We ran DFT-PBE on ordered Ta0.5Nb0.5Co2 in #216 (+1% axial strain in the [001] direction) and found that its net magnetization is 0.16 μ_B/atom.
When ReRu in Pm-3m is calculated with DFT-PBE (remark: doubtful), the net magnetization is 0.20 μ_B/atom.
When NaLaVO4 in #107 (ferromagnetic (101) planes stacked antiferromagnetically) is calculated with DFT-PBE, the net magnetization is 0.00 μ_B/atom.
When Fe2PtNi in #47 is calculated with DFT-r2SCAN, the net magnetization is 1.74 μ_B/atom.
We ran DFT-PBE on Fe6Pd7In13 in #148 and found that its net magnetization is 0.52 μ_B/atom.
When Cs3CoF5 in #127 is calculated with PBE+U, the net magnetization is 0.33 μ_B/atom.
When HfVSe4 in #10 (+1.5% (100) biaxial strain, out-of-plane dimension fixed) is calculated with DFT-PBEsol, the net magnetization is 0.19 μ_B/atom.
When Sc2TiFeO6 in #38 is calculated with DFT-PBE, the net magnetization is 0.40 μ_B/atom.
We ran DFT (LDA) on hexagonal Gd2O3 in P-3m1 and found that its net magnetization is 2.80 μ_B/atom.
When Li2Hf2MnF14 in #12 is calculated with DFT-r2SCAN, the net magnetization is 0.16 μ_B/atom.
When Co (Fm-3m) is measured, the saturation moment per atom is 1.7 μB (close-packed cubic). We ran DFT-PBE on β-Co and found that its net magnetization is 1.69 μ_B/atom.
We ran DFT-r2SCAN on Ru2PtNi9 in #123 and found that its net magnetization is 0.97 μ_B/atom.
When SrCaVO4 in #107 (sheared by +6.75% between the [001] and [110] axes) is calculated with DFT (LDA), the net magnetization is 0.11 μ_B/atom.
We ran LAK on FePtPdNi in #160 ((10-10) biaxial strain, ε = +2%) and found that its net magnetization is 1.09 μ_B/atom.
When rutile-type MnF2 is calculated with DFT (LDA), the net magnetization is 0.00 μ_B/atom.
We ran r²SCAN+rVV10 on Co2PtNi2 in #166 ((0001) biaxial strain, ε = +1.6%) and found that its net magnetization is 1.09 μ_B/atom.
We ran DFT-PBE on AuCo4In3 in #187 (at a pressure of 5 GPa) and found that its net magnetization is 0.84 μ_B/atom.
When Ba2LaIrO6 in R-3 (+1.2% biaxial strain in the (0001) plane) is calculated with DFT-HSE06, the net magnetization is 0.20 μ_B/atom.
In the lab, FePt (L1_0, P4/mmm) shows a saturation moment per atom of 1.7 μB (approximate value, magnetometry). We ran DFT-PBE on FePt in #221 (remark: not the ground state) and found that its net magnetization is 1.70 μ_B/atom.
When FeB2 in #191 (+2.4% [0001] uniaxial strain, lateral dimensions fixed) is calculated with DFT-PBEsol, the net magnetization is 0.22 μ_B/atom.
We ran PBE+U on Eu2FeSb2 in #186 and found that its net magnetization is 0.00 μ_B/atom.
We ran DFT-PBEsol on Cs2TlNiF6 in #225 (at a pressure of 15 GPa) and found that its net magnetization is 0.10 μ_B/atom.
We ran PBE+D3(BJ) on TaReS2Se2 in #187 and found that its net magnetization is 0.05 μ_B/atom.
When IrCoAl2 in #123 (-2% axial strain in the [110] direction) is calculated with DFT-PBE, the net magnetization is 0.06 μ_B/atom.